formula & space group & theory & remark & formation enthalpy [eV per atom] \\
\hline
CaY2SnN & P4/mmm & HSE06 & doubtful: it includes the strain energy of another functional's geometry & -1.1 \\